Calculated properties

Tl2CeCu2S4 (space group C2/m) by HSE06 => computed energy band gap 1.36 eV
Ba2CaAl2Sb4 (space group C2/m) by HSE06 => computed energy band gap 0.34 eV
KTl2In3F12 (space group R-3m) by HSE06 => computed energy band gap 5.14 eV
CaY4Si3O13 (space group P6_3) by HSE06 => computed energy band gap 6.44 eV
Pd2Te3 (space group Pmmn) by HSE06 => computed energy band gap 0.55 eV
K2PuBr6 (space group C2/m) by HSE06 => computed energy band gap 2.20 eV
RbK3P2O7 (space group C222_1) by HSE06 => computed energy band gap 5.94 eV
Na2Rh2ZrO6 (space group C2/m) by HSE06 => computed energy band gap 3.52 eV
Ba4PdZn (space group C2/c) by r2SCAN => computed energy band gap 0.00 eV
MgRu3B4 (space group Cmcm) by r2SCAN => computed energy band gap 0.00 eV
Ta4Rh5 (space group I4/mmm) by r2SCAN => computed energy band gap 0.00 eV
Ca2AlGe2 (space group P4/mbm) by r2SCAN => computed energy band gap 0.00 eV
SrCaNiF6 (space group P-31c) by HSE06 => computed energy band gap 6.62 eV
Li4FeAsO6 (space group C2) by HSE06 => computed energy band gap 3.63 eV
KBeAs (space group P-6m2) by r2SCAN => computed energy band gap 1.30 eV
SrBe3O4 (space group P-62c) by HSE06 => computed energy band gap 5.73 eV